DFT results

Compound & Space group & Theory & Result \\
\hline
K4Cd2PbSn & Amm2 & DFT-r2SCAN & electric field gradient Vzz at Cd -23.3 ×10²¹ V/m²; EFG asymmetry parameter η at the Cd site 0.19; electric field gradient Vzz at Pb 14.9 ×10²¹ V/m²; EFG asymmetry parameter η at the Pb site 0.96; electric field gradient Vzz at Sn -5.06 ×10²¹ V/m²; EFG asymmetry parameter η at the Sn site 0.75 \\
SrCaCu2Zn2 & #164 & DFT-r2SCAN & electric field gradient Vzz at Sr -4.48 ×10²¹ V/m²; EFG asymmetry parameter η at the Sr site 0.00; magnitude of the Sr quadrupole coupling constant 33.0 MHz; highest NQR transition frequency for Sr 5.51 MHz; electric field gradient Vzz at Ca -0.83 ×10²¹ V/m²; EFG asymmetry parameter η at the Ca site 0.00 \\
Cu2MnS3 & Fdd2 & DFT-r2SCAN & electric field gradient Vzz at Mn -1.11 ×10²¹ V/m²; EFG asymmetry parameter η at the Mn site 0.80; magnitude of the Mn quadrupole coupling constant 8.82 MHz; highest NQR transition frequency for Mn 2.41 MHz \\
ScHf3 & #25 & DFT-r2SCAN & electric field gradient Vzz at Sc 1.89 ×10²¹ V/m²; EFG asymmetry parameter η at the Sc site 0.89; magnitude of the Sc quadrupole coupling constant 10.1 MHz; highest NQR transition frequency for Sc 1.98 MHz \\
LiBiSnCl6 & P-31c & r2SCAN+rVV10 & electric field gradient Vzz at Li -0.013 ×10²¹ V/m²; EFG asymmetry parameter η at the Li site 0.00; magnitude of the Li quadrupole coupling constant 0.012 MHz; highest NQR transition frequency for Li 0.006 MHz; electric field gradient Vzz at Bi 3.99 ×10²¹ V/m²; EFG asymmetry parameter η at the Bi site 0.00 \\
Sc8Se & P-62m & DFT-r2SCAN & electric field gradient Vzz at Se -9.61 ×10²¹ V/m²; EFG asymmetry parameter η at the Se site 0.00 \\
CaLaCrWO6 & #7 & r2SCAN+U & electric field gradient Vzz at W -19.6 ×10²¹ V/m²; EFG asymmetry parameter η at the W site 0.28 \\
Hf2Ni2Pd & #127 & DFT-r2SCAN & electric field gradient Vzz at Hf 8.29 ×10²¹ V/m²; EFG asymmetry parameter η at the Hf site 0.88; magnitude of the Hf quadrupole coupling constant 675 MHz; highest NQR transition frequency for Hf 133 MHz; electric field gradient Vzz at Ni 8.01 ×10²¹ V/m²; EFG asymmetry parameter η at the Ni site 0.07 \\
BaNiIrO6 & #149 & r2SCAN+U & electric field gradient Vzz at Ba -18.1 ×10²¹ V/m²; EFG asymmetry parameter η at the Ba site 0.00; magnitude of the Ba quadrupole coupling constant 103 MHz; highest NQR transition frequency for Ba 51.6 MHz; electric field gradient Vzz at Ni -0.121 ×10²¹ V/m²; EFG asymmetry parameter η at the Ni site 1 \\
Ta3AsS3 & #176 & DFT-r2SCAN & electric field gradient Vzz at Ta 3.68 ×10²¹ V/m²; EFG asymmetry parameter η at the Ta site 0.44; magnitude of the Ta quadrupole coupling constant 282 MHz; highest NQR transition frequency for Ta 59.2 MHz; electric field gradient Vzz at As -0.12 ×10²¹ V/m²; EFG asymmetry parameter η at the As site 0.00 \\
Ni2MnAl & I4/mmm & DFT-r2SCAN & electric field gradient Vzz at Ni -2.48 ×10²¹ V/m²; EFG asymmetry parameter η at the Ni site 0.00; magnitude of the Ni quadrupole coupling constant 9.70 MHz; highest NQR transition frequency for Ni 4.85 MHz; electric field gradient Vzz at Mn 0.08 ×10²¹ V/m²; EFG asymmetry parameter η at the Mn site 0.00 \\
KCaI2Br & #11 & r2SCAN+rVV10 & electric field gradient Vzz at K 1.09 ×10²¹ V/m²; EFG asymmetry parameter η at the K site 0.71; magnitude of the K quadrupole coupling constant 1.59 MHz; highest NQR transition frequency for K 0.860 MHz; electric field gradient Vzz at Ca -1.28 ×10²¹ V/m²; EFG asymmetry parameter η at the Ca site 0.57 \\
Nb2VS6 & #12 & r2SCAN+rVV10 & electric field gradient Vzz at Nb -5.65 ×10²¹ V/m²; EFG asymmetry parameter η at the Nb site 0.20; magnitude of the Nb quadrupole coupling constant 43.7 MHz; highest NQR transition frequency for Nb 7.26 MHz; electric field gradient Vzz at V -3.03 ×10²¹ V/m²; EFG asymmetry parameter η at the V site 0.19 \\
Pd2PtBi & P4/mmm & DFT-r2SCAN & electric field gradient Vzz at Pd -8.74 ×10²¹ V/m²; EFG asymmetry parameter η at the Pd site 0.30; magnitude of the Pd quadrupole coupling constant 139 MHz; highest NQR transition frequency for Pd 41.1 MHz; electric field gradient Vzz at Bi 3.02 ×10²¹ V/m²; EFG asymmetry parameter η at the Bi site 0.00 \\
Mg4Au3As & #166 & DFT-r2SCAN & electric field gradient Vzz at As -2.02 ×10²¹ V/m²; EFG asymmetry parameter η at the As site 0.00; magnitude of the As quadrupole coupling constant 15.2 MHz; highest NQR transition frequency for As 7.61 MHz \\
Sr2Pd3AsP2 & Immm & DFT-r2SCAN & electric field gradient Vzz at As 6.00 ×10²¹ V/m²; EFG asymmetry parameter η at the As site 0.03; magnitude of the As quadrupole coupling constant 45.1 MHz; highest NQR transition frequency for As 22.6 MHz \\